We ran HSE06-D3(BJ)//r²SCAN+rVV10 on the reaction Ru(tmm)(CO)3 → Ru(tmm)(CO)2* + CO (Ru(tmm)(CO)3 = tricarbonyl(trimethylenemethane)ruthenium) at a full inhibitor layer of acetic acid (bound by AcOH + OH* → C2H3O2* + H2O; 3.4 per nm²), less one molecule per cell, on amorphous SiO2 surface bearing 4.1 OH groups per nm² (1.45 nm² supercell) (remark: not checked against measurements; one patch of a glass that a learned potential made; the slab has a lower form) and found that its transition-state energy (relative to the separated reactants) is 1.18 eV, its activation barrier (from the adsorbed state) is 1.82 eV, its shift of the transition-state energy by the inhibitor (inhibited less uninhibited surface, each at its best site) is 0.23 eV, its reaction energy (from the separated reactants to the adsorbed products) is 1.00 eV and its reaction energy (from the separated reactants to the separated products) is 1.28 eV.